First-principles data

Task: estimate the HISS result for interstitial Si near the interface of HfO2/SiO2 on Si(001) (2.6 Å into the amorphous SiO2 from interface 1, the upper (001) face of Si against SiO2, bonded to 2 O at charge +2, bonded to 1 O + 2 Si at charge -2) (remark: one site in one model; one charge is only metastable; includes a wider rearrangement of the stack; the defect moves or rebonds away from this site; its depth differs with its charge; the same calculation in HSE06 missed its lab check).
Answer: E_t − E_v (+2/0), Si -0.44 eV

Q: What does LAK on r²SCAN geometries give for an In atom (bonded to 5 O; 3.50 Å from the defect) at an O vacancy (charge +2; the missing O was bonded to 3 In; nearest metals In at 2.3 Å, In at 2.3 Å, In at 2.6 Å, In at 3.0 Å and In at 3.5 Å) in glassy In₂O₃ (remark: such values missed their lab check, which had only other elements; a learned potential made the glass; includes a lasting rearrangement of the glass)?
A: The indium-115 quadrupolar coupling C_Q is 241 MHz.